DFT results

formula	space group	theory	lowest optical phonon at the zone centre (negative if imaginary) [cm⁻¹]
MgHg2Zn2Te5	I-4m2, #119	PET-OMat-S (machine-learned potential)	20.72
Bi3SbTe6	P2_1/m, #11	PBEsol	16.22
Zr2Pt2Ga	C2/c	PBEsol	61.75
V2Al3	P4_132, #213	PET-OMat-S (machine-learned potential)	135.2
SrAg2Al2	I4/mmm, #139	MACE-MPA-0 (machine-learned potential)	75.16
Sr2YSbO6	R-3	SevenNet-l3i5+D3(BJ) (machine-learned potential)	43.80
AsNbO4	P-1	SevenNet-0+D3(BJ) (machine-learned potential)	97.54
ZrMn2B2	I4/mmm, #139	PBEsol	201.0
Mg3Y2Co2	Cmmm, #65	PET-OMat-S (machine-learned potential)	93.89
AuCu8	I4/mmm, #139	EAM (force field)	108.5
Hf2Ta2C3	R3m, #160	PBEsol	69.31
ordered Hg0.2Zn0.8Te	R3m, #160	PBEsol	20.68